Q: What does GGA-PBEsol give for the neutral Ga vacancy (site 4 of 4) in Ga<sub>4</sub>Al<sub>3</sub>As<sub>7</sub> [Cm] (42-atom supercell)?
A: The avg. 1NN radial relaxation around the defect (+ outward, − inward) is -0.257 Å and the max. displacement of host atoms is 0.300 Å.

Q: What does PBE+D3(BJ) give for the neutral In vacancy (site 1 of 3) in In<sub>3</sub>GaTe<sub>2</sub>Se<sub>2</sub> [P3m1] (32-atom supercell)?
A: The avg. 1NN radial relaxation around the defect (+ outward, − inward) is -0.711 Å and the max. displacement of host atoms is 1.355 Å.

Q: What does GGA-PBEsol give for a neutral Au vacancy in Li2AgAuO2 [Fmmm] (36-atom cell)?
A: The avg. 1NN radial relaxation around the defect (+ outward, − inward) is 0.080 Å and the max. displacement of host atoms is 0.175 Å.

Q: What does GGA-PBE give for the neutral Mg vacancy in MgZnO<sub>2</sub> [R-3m] (32-atom supercell)?
A: The avg. 1NN radial relaxation around the defect (+ outward, − inward) is 0.141 Å and the max. displacement of host atoms is 0.172 Å.

Task: estimate the GGA-PBE result for a neutral Cu-on-S antisite in copper cobalt sulfide [I4<sub>1</sub>/amd] (28-atom supercell).
Answer: avg. 1NN radial relaxation around the defect (+ outward, − inward) 0.151 Å and max. displacement of host atoms 0.389 Å

Task: estimate the GGA-PBE result for the neutral Cu vacancy in RhCuAl<sub>4</sub> [I422] (24-atom supercell).
Answer: avg. 1NN radial relaxation around the defect (+ outward, − inward) -0.039 Å and max. displacement of host atoms 0.046 Å

Task: estimate the GGA-PBEsol result for a neutral Ti-on-Al antisite (next to 8 Al, 3 Nb and 1 Ti) in TiNbAl<sub>6</sub> [C2/m] (24-atom supercell).
Answer: avg. 1NN radial relaxation around the defect (+ outward, − inward) -0.007 Å and max. displacement of host atoms 0.035 Å

Q: What does GGA-PBEsol give for a neutral Ta-on-Mo antisite in TaMo<sub>3</sub> [R-3m] (32-atom supercell)?
A: The avg. 1NN radial relaxation around the defect (+ outward, − inward) is 0.022 Å and the max. displacement of host atoms is 0.035 Å.

Task: estimate the r²SCAN+rVV10 result for a neutral Se-on-Mo antisite (site 1 of 3) in WMo<sub>3</sub>Se<sub>8</sub> [Pmm2] (24-atom supercell).
Answer: avg. 1NN radial relaxation around the defect (+ outward, − inward) 0.115 Å and max. displacement of host atoms 0.169 Å

Q: What does PBE+D3(BJ) give for a neutral Ta-on-Mo antisite (site 2 of 2) in TaWMo<sub>2</sub>Se<sub>8</sub> [Pmm2] (24-atom supercell)?
A: The avg. 1NN radial relaxation around the defect (+ outward, − inward) is 0.029 Å and the max. displacement of host atoms is 0.032 Å.

Q: What does GGA-PBE give for neutral tellurium on the sulfur site (Te_S) in Cd₃SSeTe [Imm2, orthorhombic] (calculated in a cell of 30 atoms)?
A: The avg. 1NN radial relaxation around the defect (+ outward, − inward) is 0.226 Å and the max. displacement of host atoms is 0.253 Å.

Task: estimate the GGA-PBEsol result for the neutral Zn vacancy (site 2 of 3) in CdZn<sub>3</sub>Te<sub>4</sub> [P3m1] (32-atom supercell).
Answer: avg. 1NN radial relaxation around the defect (+ outward, − inward) -0.151 Å and max. displacement of host atoms 0.221 Å

Task: estimate the GGA-PBE result for a neutral Hg-on-Zn antisite in Hg2ZnS2Se [P3m1] (24-atom cell).
Answer: avg. 1NN radial relaxation around the defect (+ outward, − inward) 0.163 Å and max. displacement of host atoms 0.213 Å

Task: estimate the GGA-PBEsol result for a neutral As-on-Ga antisite in GaAlAsSb [R3m] (28-atom supercell).
Answer: avg. 1NN radial relaxation around the defect (+ outward, − inward) 0.130 Å and max. displacement of host atoms 0.329 Å

Task: estimate the PBE+D3(BJ) result for a neutral Te vacancy (site 3 of 6) in BiSb3Te6 [Cm] (30-atom cell).
Answer: avg. 1NN radial relaxation around the defect (+ outward, − inward) -0.165 Å and max. displacement of host atoms 0.387 Å

Q: What does GGA-PBEsol give for a neutral Zn-on-Mg antisite in Mg<sub>2</sub>ZnO<sub>3</sub> [C2/m] (biaxially strained by -1% in the (11-20) plane ({110} in cubic notation), cell of 24 atoms)?
A: The avg. 1NN radial relaxation around the defect (+ outward, − inward) is 0.025 Å and the max. displacement of host atoms is 0.030 Å.

Task: estimate the GGA-PBE result for the neutral O vacancy (2-fold site) in β-manganese pyrovanadate [C2/m] (33-atom supercell) (remark: not the ground state).
Answer: avg. 1NN radial relaxation around the defect (+ outward, − inward) 0.444 Å and max. displacement of host atoms 0.448 Å

Q: What does PBE+D3(BJ) give for a neutral Se-on-S antisite (site 2 of 3) in Mo2S3Se [P-3m1] (36-atom cell)?
A: The avg. 1NN radial relaxation around the defect (+ outward, − inward) is 0.038 Å and the max. displacement of host atoms is 0.043 Å.

Task: estimate the r²SCAN result for a neutral Ge-on-Pt antisite (next to 2 Ge, 6 Pt and 2 Si) in Pt<sub>8</sub>GeSi<sub>3</sub> [C2/m] (24-atom supercell).
Answer: avg. 1NN radial relaxation around the defect (+ outward, − inward) 0.017 Å and max. displacement of host atoms 0.111 Å

Task: estimate the GGA-PBE result for a neutral Au vacancy in W2AuAl5 [P4/mmm] (32-atom cell).
Answer: avg. 1NN radial relaxation around the defect (+ outward, − inward) -0.075 Å and max. displacement of host atoms 0.129 Å

Task: estimate the GGA-PBEsol result for a neutral Hf vacancy (site 3 of 3) in Hf5ZrN6 [P2/m] (24-atom cell).
Answer: avg. 1NN radial relaxation around the defect (+ outward, − inward) 0.096 Å and max. displacement of host atoms 0.101 Å

Q: What does GGA-PBE give for the neutral O vacancy in magnesium oxide [I4/mmm] (32-atom simulation cell, -1.2% equibiaxial strain parallel to (001))?
A: The avg. 1NN radial relaxation around the defect (+ outward, − inward) is 0.009 Å and the max. displacement of host atoms is 0.021 Å.

Q: What does r²SCAN give for a neutral In-on-Ga antisite (site 2 of 2) in In<sub>2</sub>GaP<sub>3</sub> [P3m1] (36-atom supercell)?
A: The avg. 1NN radial relaxation around the defect (+ outward, − inward) is 0.137 Å and the max. displacement of host atoms is 0.141 Å.

Task: estimate the GGA-PBEsol result for the neutral In vacancy in Zr<sub>4</sub>InAlN<sub>2</sub> [P-6m2] (32-atom simulation cell, -2% equibiaxial strain parallel to (0001)).
Answer: avg. 1NN radial relaxation around the defect (+ outward, − inward) -0.009 Å and max. displacement of host atoms 0.036 Å